{"compound": "Y3NiSb3", "space_group": "No. 119", "method": "r²SCAN", "shear modulus [GPa]": 43, "Young's modulus [GPa]": 108}
{"compound": "Be2SiS2Br4", "space_group": "Ibam", "system": "(100) surface", "method": "r²SCAN", "surface energy [J/m²]": 0.03}
{"compound": "Ca2Ag5Bi5Ge5(OH)Se16F(001)", "space_group": "No. 11", "method": "r2SCAN+rVV10", "surface energy [J/m²]": 0.36}
{"compound": "Cs2SrB3CN2", "space_group": "No. 5", "method": "r2SCAN+rVV10", "remark": "the magnetic order is undecided", "net magnetic moment [μB per atom]": 0.07}
{"compound": "Al2TeO6", "space_group": "No. 150", "method": "r²SCAN", "volume [Å³ per atom]": 9.6}
{"compound": "MgVOsIr", "space_group": "No. 51", "method": "r²SCAN", "bulk modulus [GPa]": 213}
{"compound": "Pt2In3(11-21)", "space_group": "No. 164", "method": "r²SCAN", "surface energy [J/m²]": 0.96}
{"compound": "NaSr4GaAs2Te3", "space_group": "No. 66", "method": "r2SCAN+rVV10", "bulk modulus [GPa]": 39}